DFT results

cubic O₂Sn (Pa3̄), strained +3.38% in shear between [110] and [001] / GW (G0W0@r2SCAN) / theoretical direct band gap 2.643 eV [experimental value: O2Sn (P42/mnm): band gap 3.6 eV (n-type)]
MgNa₂Se₄Sn (I4̄) / MN15 / theoretical direct band gap 3.876 eV
MoO₆Sr₃ (C2/m) / GW (G0W0@r2SCAN) / theoretical direct band gap 4.124 eV / median energy of optical transitions 9.275 eV
SbAlCl6 (C2/m) / GW (G0W0@r2SCAN) / theoretical direct band gap 6.137 eV
BeHg₂Te₃ (Cmc2₁) / DD-r2SCANH / theoretical direct band gap 1.055 eV / median energy of optical transitions 3.774 eV
ilmenite-type CaO₃Sn / HSE06 / theoretical direct band gap 5.114 eV
wurtzite CdO (P6₃mc) / HSE06 / theoretical direct band gap 1.121 eV [experimental value: CdO (Fm-3m): smallest direct gap 2.26 eV (polycrystal, optical, degenerate n-type, annealed at 900 C, Burstein-shifted, photocurrent spectroscopy)]
K₃MgP₂Rb (R3m), same cell size and shape as K₃RbCdP₂ / HSE06 / theoretical direct band gap 1.285 eV
CdPb₅SeTe₅ (P3m1), -1.6% biaxial strain parallel to (0001) / PBEsol / theoretical direct band gap 0.622 eV
Ge2SeTe (Cm) / B3LYP / theoretical direct band gap 1.609 eV / median energy of optical transitions 3.817 eV
AgCuHfRb₂Te₄ (C222) / SCAN0 / theoretical direct band gap 3.273 eV
S₄Se₄SiSn₃ (P2/m), +1.5% biaxial strain parallel to (100) / HLE17 / theoretical direct band gap 1.245 eV
SeTe₂Zn₃ (C222), +0.75% biaxial strain parallel to (001) / HSE06 / theoretical direct band gap 1.119 eV / hole eff. mass (directional harmonic avg.) 0.314 m_e / ΔE vs. the undeformed cell 0.673 meV/atom / average in-plane normal stress (+ tensile, − compressive) 0.701 GPa
Zn3InAlTe6 (R3) / r2SCANh / theoretical direct band gap 2.069 eV
Sc3In2N5 (Immm) / HSEsol / theoretical direct band gap 2.104 eV
C₁₆H₁₁BrO (P2₁/c) / HISS / theoretical direct band gap 2.958 eV / hole eff. mass (directional harmonic avg.) 4.154 m_e